DFT results

RhGaSb (F-43m), (110) surface, 8.6 Å film
functional: GGA-PBEsol
E$_{surf}$: 1.00 J/m^2

Ti2Ni2Ga (P4/mbm), (100) surface, 10.0 Å film
functional: r²SCAN
E$_{surf}$: 2.38 J/m^2